Simulation summary

[ωB97M-V//ωB97X-D3(BJ)] gas-phase silylation Co(tmeda)Cl2 + SiHCl3 → Co(SiCl3)(tmeda)Cl + HCl, tmeda: tetramethylethylenediamine (remark: not checked against measurements): enthalpy of reaction at 298 K = 99.0 kJ mol⁻¹, ΔGr at 1 bar and 100 °C = 108.1 kJ mol⁻¹, ΔGr at 1 bar and 200 °C = 111.4 kJ mol⁻¹, ΔGr at 1 bar and 300 °C = 114.8 kJ mol⁻¹, ΔGr at 1 bar and 400 °C = 118.2 kJ mol⁻¹
[B3LYP-D4/C-PCM] second transition state in the aqueous cleavage of the Si-N bond of Si(SiH3)3-NHSiH3 (a cluster model of silicon-rich nitride) by water, 3 further explicit waters, in pure water, associative path; at this point: Si-N breaks and H transfer: length of the Si–N bond to the leaving group = 1.839 Å, absolute value of the imaginary frequency = 586 1/cm
[HSE06 ΔSCF on r²SCAN+rVV10 geometries] α-cristobalite SiO2(101) with 4.9 single silanols per nm², C atom (in C6H18N3Ta; bonded to 3 H and N; one of 6 alike) of the adsorbed product of the step O-Ta(NMe2)4* + H → O-Ta(NMe2)3* + HNMe2 (earlier: Ta(NMe2)5 binds at O-H and loses NMe2 as HNMe2), coverage 0.61 per nm² (remark: not checked against measurements; the product may have lower forms): ΔBE(C 1s) referenced to C with 3 H neighbors and one N neighbor in gaseous Ta(NMe2)5 = 0.41 eV
[r²SCAN] crystalline GaP (F-43m) containing 6.25 Ge_P impurities per hundred P sites (1.5×10²¹ cm⁻³), periodic dopants in charge state q = 0, undoped lattice parameters from r2SCAN, w/o SOC (remark: not checked against measurements): free holes per dopant = 1
[HSE] bixbyite indium sesquioxide [Ia-3, no. 206], Na replacing In, indium site having 6 oxygen neighbours, mean distance 2.18 Å, excess of spin-up over spin-down worth 1 μB at charge -1 and 0 μB at charge -2 (remark: one charge is never the lowest (negative U); such values missed their lab check): ħω_eff, charge state q = -1, along the -1/-2 configuration coordinate = 25 meV, relaxation energy in charge state -2, from the equilibrium geometry of charge state -1 = 1.17 eV, Huang-Rhys parameter for charge state -2, from the relaxed geometry of charge state -1 = 33, ħω_eff, charge state q = -2, along the -1/-2 configuration coordinate = 31 meV
[r²SCAN+rVV10 with HSE06 band edges] Al4Sb3As [P-43m], Fe on Al's site, an ordered alloy, in the growth that favours it most, with chemical potentials relative to the elements of -0.1 eV for Fe and -0.48 eV for Al (remark: not converged with the cell's size; not checked against measurements): defect formation energy ΔHD,q (q = +1, EF = EV) = 1.57 eV
[r²SCAN ΔSCF on r²SCAN+rVV10 geometries] hydroxylated hexagonal La2O3(0001), with 10.0 OH per nm², Zr atom (in C4H13N2OZr; bonded to 2 N and O, and to 3 O of the surface) of the adsorbed product of the step O-Zr(NMe2)3* + H2O → O-Zr(NMe2)2(OH)* + HNMe2 (earlier: Zr(NMe2)4 binds at O-H and loses NMe2 as HNMe2), coverage 0.83 per nm² (remark: not checked against measurements; one of several forms of this termination; the surface is metastable, as it has a lower form; the product may have lower forms; a little less sure, as it converged slowly; less sure for a transition metal in a compound): CLS of Zr 3d5/2 relative to Zr coordinated to 4 N in Zr(NMe2)4 vapour = -1.04 eV, final-state (screening) part of the Zr 3d5/2 shift (relative to Zr bonded to 4 N in gaseous Zr(NMe2)4) = -0.60 eV
[LAK on r²SCAN geometries] amorphous In-Ga-Zn oxide (In:Ga:Zn = 10:1:1), In atom (bonded to 5 O; 3.58 Å from the defect) at an O vacancy with one H 3.3 Å away (charge -1; as H on metal; the missing O was bonded to 2 Ga and 1 Zn; the metals nearest to the vacant site are Ga at 1.6 Å, In at 2.0 Å, Ga at 2.2 Å, Zn at 3.3 Å and In at 3.7 Å) (remark: such values missed their lab check, which had only other elements; a learned potential made the glass; it may ionize in a larger cell; metals trap two of the electrons, and in HSE06 such forms are almost never as stable as charge +1; includes a lasting rearrangement of the glass): ¹¹⁵In quadrupolar coupling constant C_Q = 89 MHz